ZrPtAl [P-62m], (11-21) surface, ending in PtAl over Zr and, on the other side, ending in 2 Pt over 2 Zr by r2SCAN -> mean surface energy 1.79 J/m², mean tensile surface stress averaged over directions 1.8 N/m
orthorhombic SnInTi$_6$ [Amm2, no. 38], (100) facet, top layer Ti$_3$In, then Ti$_3$Sn and, on the other side, top layer Ti$_3$Sn, then Ti$_3$In by r2SCAN -> mean surface energy 1.63 J/m², mean tensile surface stress averaged over directions 1.1 N/m
hexagonal InIrDy [P$\bar{6}$2m, no. 189], (11$\bar{2}$1) facet, top layer 2 Ir, then 2 Dy and, on the other side, top layer IrIn, then Dy by r2SCAN -> mean surface energy 1.21 J/m², mean tensile surface stress averaged over directions 1.3 N/m
P2Te2O9 [Cc], (001) surface, ending in half a plane of Te over O and, on the other side, ending in half a plane of Te over 2 O by r2SCAN -> mean surface energy 0.87 J/m², mean tensile surface stress averaged over directions -0.2 N/m
cubic Ir$_3$Mg$_3$Si$_8$ [F$\bar{4}$3m, no. 216], (100) facet, top layer a half-occupied layer of Mg, then 4 Si and, on the other side, top layer a half-occupied layer of Mg, then 2 Si by r2SCAN -> mean surface energy 1.48 J/m², mean tensile surface stress averaged over directions 0.2 N/m
double perovskite ReNiSr$_2$O$_6$, (101) facet, top layer Ni, then O and, on the other side, top layer O, then SrO by r2SCAN -> mean surface energy 0.93 J/m², mean tensile surface stress averaged over directions -1.3 N/m
Ag2MgSnS4 [I-4], (112) surface, ending in half a plane of S over 2 S and Ag2MgSn and, on the other side, ending in half a plane of S over Ag2MgSn by r2SCAN -> mean surface energy 0.56 J/m², filled surface states above valence top 0.50 eV, mean tensile surface stress averaged over directions 0.0 N/m
CdGeAsP [Cc], (001) surface, ending in half a plane of AsP over CdGe by r2SCAN -> mean surface energy 0.75 J/m², mean tensile surface stress averaged over directions 1.2 N/m
Y2Bi2O7 [P21], (001) surface, ending in O over Bi, O and O and, on the other side, ending in O over Bi by r2SCAN -> mean surface energy 0.70 J/m², empty surface states below conduction bottom 0.27 eV, mean tensile surface stress averaged over directions 2.3 N/m
orthorhombic TaTiN [Pnma, no. 62], (100) facet, top layer a half-occupied layer of TiN, then TiN and, on the other side, top layer a half-occupied layer of TiN, then Ta by r2SCAN -> mean surface energy 2.91 J/m², mean tensile surface stress averaged over directions 2.7 N/m
cubic Zr$_3$HfO [Pm$\bar{3}$m, no. 221], (111) facet, top layer O, then HfZr$_3$ and, on the other side, top layer HfZr$_3$, then O by r2SCAN -> mean surface energy 1.87 J/m², mean tensile surface stress averaged over directions 0.9 N/m
orthorhombic Zn$_5$PdY$_6$ [Immm, no. 71], (011) facet, top layer Y, then Zn and Y and, on the other side, top layer Zn, then Y and Zn by r2SCAN -> mean surface energy 1.36 J/m², mean tensile surface stress averaged over directions 1.0 N/m
orthorhombic GaZn$_5$Zr$_6$ [Immm, no. 71], (011) facet, top layer Zr, then Zn, Zr, Zn, Zr, Zn, Zr and Ga and, on the other side, top layer Zn, then Zr, Zn, Zr and Ga by r2SCAN -> mean surface energy 1.91 J/m², mean tensile surface stress averaged over directions 1.5 N/m
orthorhombic La$_4$As$_3$O$_4$ [Amm2, no. 38], (013) facet, top layer O, then O and As and, on the other side, top layer 2 O, then 2 As by r2SCAN -> mean surface energy 0.69 J/m², mean tensile surface stress averaged over directions 1.0 N/m
monoclinic Ga$_3$Sc$_5$ [C2/m, no. 12], (010) facet, top layer Sc$_2$Ga$_2$, then 2 Sc and, on the other side, top layer 2 Sc, then Sc by r2SCAN -> mean surface energy 1.38 J/m², mean tensile surface stress averaged over directions 0.7 N/m
orthorhombic SnCu$_3$ [Cmcm, no. 63], (010) facet, top layer Sn, then Cu, 2 Cu, 2 Cu, Cu, Sn, Sn and Cu and, on the other side, top layer Sn, then Cu, 2 Cu, 2 Cu and Cu by r2SCAN -> mean surface energy 0.91 J/m², mean tensile surface stress averaged over directions 2.7 N/m
monoclinic BiY$_5$Te$_5$ [C2/m, no. 12], (001) facet, top layer Te, then YTe and, on the other side, top layer YTe, then YTe and YBi by r2SCAN+rVV10 -> mean surface energy 0.78 J/m², mean tensile surface stress averaged over directions 0.5 N/m
C15 Co$_2$Ta, (111) facet, top layer Ta, then Co and, on the other side, top layer 3 Co, then Ta by r2SCAN -> mean surface energy 2.98 J/m², mean tensile surface stress averaged over directions 3.4 N/m
cubic ZnCu$_2$O$_4$ [Fd$\bar{3}$m, no. 227], (311) facet, top layer 2 O (out of 3 O), then O and, on the other side, top layer O (out of 3 O), then Cu by r2SCAN -> mean surface energy 1.29 J/m², mean tensile surface stress averaged over directions 1.4 N/m
Mg4Ag2In5 [P2/m], (001) surface, ending in MgIn over In and, on the other side, ending in In over Ag by r2SCAN -> mean surface energy 0.65 J/m², mean tensile surface stress averaged over directions 1.0 N/m
hexagonal InAuY [P$\bar{6}$2m, no. 189], (0001) facet, top layer Au$_2$In$_3$, then Y$_3$Au and, on the other side, top layer Y$_3$Au, then Au$_2$In$_3$ by r2SCAN -> mean surface energy 1.28 J/m², mean tensile surface stress averaged over directions 1.2 N/m
monoclinic IrLa$_4$Se$_2$S [P2/m, no. 10], (001) facet, top layer 2 Se, then La and, on the other side, top layer La, then La and IrS by r2SCAN+rVV10 -> mean surface energy 1.37 J/m², mean tensile surface stress averaged over directions -0.3 N/m
rhombohedral RhEuSr$_3$O$_6$ [R$\bar{3}$c, no. 167], (02$\bar{2}$1) facet, top layer O, then O, SrEuO (out of SrEuO$_2$) and O and, on the other side, top layer O (out of SrEuO$_2$), then Sr$_2$Rh, O, O and SrEuO$_2$ by r2SCAN -> mean surface energy 1.38 J/m², mean tensile surface stress averaged over directions 0.4 N/m
tetragonal Bi$_{10}$Ca$_{11}$ [I4/mmm, no. 139], (001) facet, top layer 4 Bi, then Ca and 4 Ca and, on the other side, top layer Bi, then 4 Ca by r2SCAN+rVV10 -> mean surface energy 0.73 J/m², mean tensile surface stress averaged over directions 0.1 N/m
orthorhombic Pt$_3$RhY$_4$ [Pmm2, no. 25], (001) facet, top layer Y, then Pt and, on the other side, top layer Y, then Rh by r2SCAN -> mean surface energy 1.11 J/m², mean tensile surface stress averaged over directions 1.8 N/m
manganese metasilicate clinopyroxene, (100) facet, top layer a half-occupied layer of Mn, then 2 O, O and Si and, on the other side, top layer a half-occupied layer of Mn, then 2 O by r2SCAN+U -> mean surface energy 1.18 J/m², empty surface states below conduction bottom 1.35 eV, mean tensile surface stress averaged over directions -1.9 N/m
tetragonal SnSr$_2$BaO [P4/mmm, no. 123], (001) facet, top layer Sr$_2$O, then BaSn and, on the other side, top layer BaSn, then Sr$_2$O by r2SCAN+rVV10 -> mean surface energy 0.83 J/m², mean tensile surface stress averaged over directions 1.0 N/m
rhombohedral Al$_3$PtHf$_2$ [R$\bar{3}$m, no. 166], (01$\bar{1}$2) facet, top layer a half-occupied layer of Hf, then PtAl and, on the other side, top layer a half-occupied layer of Hf, then 2 Al by r2SCAN -> mean surface energy 2.11 J/m², mean tensile surface stress averaged over directions 2.1 N/m
TiAu4 [I4/m], (101) surface, ending in Au over Ti and, on the other side, ending in Au over Au by r2SCAN -> mean surface energy 1.48 J/m², mean tensile surface stress averaged over directions 1.8 N/m
YAg2In [Fm-3m], (111) surface, ending in Ag over In and, on the other side, ending in Y over Ag by r2SCAN -> mean surface energy 1.16 J/m², mean tensile surface stress averaged over directions 2.0 N/m
orthorhombic barium monoaluminate [P2$_1$2$_1$2$_1$, no. 19], (101) facet, top layer Ba$_4$O$_4$, then O and, on the other side, top layer O, then 2 Al by r2SCAN -> mean surface energy 1.33 J/m², filled surface states above valence top 0.75 eV, mean tensile surface stress averaged over directions 0.2 N/m
Zr2Ru3Sb2 [R3m], (10-11) surface, ending in Sb over Ru, Zr, Ru, Sb and Ru and, on the other side, ending in Zr over Ru, Sb, Ru, Zr and Ru by r2SCAN -> mean surface energy 1.95 J/m², mean tensile surface stress averaged over directions 1.7 N/m